DFT results

Formula; Space group; Theory; Result; lab value
orthorhombic perovskite RbNbO3; -; SevenNet-l3i5 (machine-learned potential); lowest optical phonon at the zone centre (negative if imaginary) 107.7 cm⁻¹; -
cubic Mn3GaN; No. 221; HSE; largest spin moment on one atom 3.322 μB; ordered moment = 2.34 μB (cubic, for Mn, 4.2 K)